{"formula": "Ti4Ru6Bi2SbAs", "sg": "No. 8", "xc": "GGA-PBEsol", "enthalpy of mixing ΔH_mix from the R3m end members Ti2Ru3BiSb and Ti2Ru3BiAs [meV atom⁻¹]": 3.763}